Simulation summary

Ca<sub>2</sub>Au<sub>6</sub>Sb, (10-10) thin film, ~11 Å thick, indexed on the ordered crystal's axes by rMS-RPBEl → density of states within about 0.2 eV of the Fermi energy 0.329 states/eV per atom